Computed values

melt-quenched amorphous InGaZnO4 (quench rate 3 K/ps), In atom (bonded to 6 O at 2.10 to 2.59 Å), defect-free, quenched sample 1 by HSE06 on r2SCAN geometries (remark: such values missed their lab check, which had only other elements; a learned potential made the glass) => quadrupole coupling C_Q of ¹¹⁵In -274 MHz
a-GaZnO (Ga:Zn = 5:1), Ga atom (neighbours O at 1.82, 1.83 and 1.89 Å; nearest metal Ga at 2.66 Å; 4.67 Å from the defect) with the most spin in its sphere at an O vacancy holding one H (charge 0; as H on metal; the missing O was bonded to 2 Ga and 2 Zn; nearest metals Zn at 1.8 Å, Ga at 1.9 Å, Zn at 2.2 Å, Ga at 2.3 Å and Ga at 3.2 Å) by HSE06 on r2SCAN geometries (remark: a learned potential made the glass; this form is never the stable one in HSE06) => net s spin on the atom (in its PAW sphere) 0.085 electrons, net p spin on the atom (in its PAW sphere) 0.108 electrons, net d spin on the atom (in its PAW sphere) 0.019 electrons
(110) surface of tungsten carrying 0.9 Cl per nm² on the terrace, etch step *WCl4 + *Cl → WCl5(g) (the W is an adatom, and takes Cl from the terrace), 1.13 nm² cell by r2SCAN+rVV10 (remark: not checked against measurements; the open-shell product is less sure) => reaction energy (to the separated products) 7.01 eV
bare monoclinic HfO2(001), C atom (in CH3; bonded to 3 H, and to Hf of the surface) of reacted AlMe3 (split into C2H6Al (on Hf and O) and CH3 (on Hf)), coverage 0.95 per nm² by PBEsol ΔSCF on r2SCAN+rVV10 geometries (remark: its lab check passed, but had no case like this; the surface is metastable, as it has a lower form; other products may be lower) => core-level C 1s binding energy (from the vacuum level of the adsorbate-free surface, calibrated to one measured line) 288.33 eV
reaction cyclo[C(CH2CH3)(SiCl)CHCHCHCH]* → cyclo[C(CH2CH3)(Si)CHCHCHCH]* + Cl* on Si-terminated CoSi2(111) by rev-vdW-DF2 (remark: the saddle has no imaginary mode on a rigid slab; a lower path, on which other bonds change too, may exist; the barrier may be too low, as DFT didn't follow the whole path) => Si-Cl distance in the transition state (breaking bond) 3.11 Å, net Bader charge on the adsorbate in the transition state -1.30 e, zero-point correction to the forward barrier -0.03 eV
β-trisilicon tetranitride (No. 176), B atom occupying a Si lattice site (B(Si)), charge 0, spin 1/2, about Cs symmetry, nucleus: Si with 4 N at 1.72 to 1.81 Å, 1.81 Å from the atom with the most spin, mean of 2 alike by PBEsol on HSE06 geometries (remark: the isotropic part lacks core polarization) => isotropic ²⁹Si hyperfine coupling a 18.5 MHz, axial ²⁹Si hyperfine coupling b (A∥ = a + 2b) 0.23 MHz
Al0.75Sc0.25N, layered hexagonal, buckling suppressed by constraint, Hf dopant on 6.25% and compensating V_cation on 2.08% of cation sites, stress-free, one quasi-random Al32Sc12Hf3N48 cell by DFT (PBEsol) (remark: not checked against measurements) => energy relative to the wurtzite phase 47.9 meV per formula unit
hydroxylated (101) surface of α-cristobalite SiO2, 4.9 OH nm⁻², all single silanols, reaction O-Sn(NMe2)3* + H → O-Sn(NMe2)2* + HNMe2 (ligand's removal by a hydrogen atom; following O-H* + Sn(NMe2)4 → O-Sn(NMe2)3* + HNMe2; the grafted Sn is bonded to one O of the surface), 1.63 nm² cell by transition-state theory on HSE06-D3(BJ)//r2SCAN+rVV10 (remark: not checked against measurements; a barrierless path may exist; a lower path may exist) => log10 of the rate of crossing the barrier in s⁻¹ (from the gas at 1 Torr, per free site, 200 °C) 3.8, log10 of the rate of crossing the barrier in s⁻¹ (from the gas at 1 Torr, per free site, 300 °C) 4.0, log10 of the rate of crossing the barrier in s⁻¹ (from the gas at 1 Torr, per free site, 400 °C) 4.1
amorphous Al2O3 with 7.2 OH/nm², reaction SiMe2(nOct)(NMe2) → SiMe2(nOct)* + NMe2* (SiMe2(nOct)(NMe2) = (dimethylamino)dimethyl(octyl)silane), 2.22 nm² cell, gas at 10 Pa by transition-state theory on r2SCAN+rVV10 (remark: this method missed its lab check on sticking probabilities; a lower path may exist; crowded by its periodic images; one patch of a glass that a learned potential made; the slab has a lower form; with estimated vibrations) => log10 of the prefactor of the reaction from the adsorbed state in s⁻¹ (250 °C) 13.1, log10 of the rate constant of the reaction from the adsorbed state in s⁻¹ (250 °C) -8.6
monoclinic gallia, interstitial Mn (Mn(i)) diffusion, path: the lowest for long-range travel along one line, charge +3 by DFT (PBEsol) (remark: not checked against measurements) => migration barrier 0.47 eV
Rh (Fm-3m), randomly placed interstitial H atoms, 5.8 per 100 lattice sites by r2SCAN on PBEsol geometries => density of states at the Fermi level 1.1 states/(eV atom)
nickel (No. 225) by RPBE => cohesive energy 4.13 eV/atom; vs experimental value: cohesive energy = 102.8 kcal/mol (298 K)
K–In pair (neutral atoms, isolated), lowest electronic state found, classical scattering by the repulsive part of the potential, by centre-of-mass energy by scalar-relativistic ωB97M-V (remark: not checked against measurements) => momentum-transfer cross section (at 100 eV) 4.53 Å², momentum-transfer cross section (at 300 eV) 2.64 Å², momentum-transfer cross section (at 1000 eV) 1.39 Å², momentum-transfer cross section (at 3000 eV) 0.684 Å²
a-GaZnO (Ga:Zn = 1:2), Zn atom (bonded to 3 O; 2.13 Å from the defect) at an O vacancy (charge +2; the missing O was bonded to 1 Ga and 2 Zn; nearest metals Zn at 2.1 Å, Ga at 2.5 Å, Zn at 2.5 Å, Ga at 2.6 Å and Ga at 3.7 Å) by HSE06 on r2SCAN geometries (remark: such values missed their lab check; a learned potential made the glass) => quadrupole coupling C_Q of ⁶⁷Zn 55.1 MHz
amorphous Ga-Zn oxide (Ga:Zn = 1:5), Zn atom (neighbours O at 1.99, 2.01, 2.02 and 2.02 Å; H at 1.83 Å; nearest metal Ga at 2.94 Å; 1.83 Å from the defect) at interstitial H (charge 0; as H on metal; nearest metals Zn at 1.7 Å, Zn at 1.8 Å, Zn at 3.0 Å, Zn at 3.1 Å and Zn at 3.3 Å) by r2SCAN meta-GGA (remark: a learned potential made the glass; the isotropic part lacks core polarization; this form is never the stable one in HSE06) => isotropic ⁶⁷Zn hyperfine coupling -38.6 MHz, principal ⁶⁷Zn hyperfine value (smallest in size) -27.2 MHz, principal ⁶⁷Zn hyperfine value (middle in size) -37.2 MHz, principal ⁶⁷Zn hyperfine value (largest in size) -51.3 MHz
NbI + I channel of gas-phase NbI2 dissociation by PBE0-D3(BJ)//ωB97X-D3(BJ) (remark: not checked against measurements; includes a large, rough spin-orbit shift) => bond dissociation energy at 0 K 3.48 eV